Computed values

| Crystal | Symmetry | Case | Theory | κ_L along c at 300 K (r2SCAN-BTE) [W m-1 K-1] |
|---|---|---|---|---|
| orthorhombic Zn2SiS2 | Imm2 | temperature: 300, grain: 20 | DFT-r2SCAN | 12.76 |
| triclinic Be2Nb2O7 | P-1 | temperature: 300 | DFT-r2SCAN | 9.69 |
| trigonal In4Ga3N7 | P31 | temperature: 300, grain: 20 | DFT-r2SCAN | 37.83 |
| tetragonal SbBO4 | I41/amd | temperature: 300 | DFT-r2SCAN | 28.43 |
| monoclinic Te8S | C2 | temperature: 300 | r²SCAN+rVV10 | 1.52 |
| ZrTiO4 | P2/c | temperature: 300 | DFT-r2SCAN | 7.67 |
| orthorhombic ZnBe2O3 | Imm2 | temperature: 300 | DFT-r2SCAN | 37.60 |
| rhombohedral Pb3Ta4O13 | R3m | temperature: 300 | DFT-r2SCAN | 1.70 |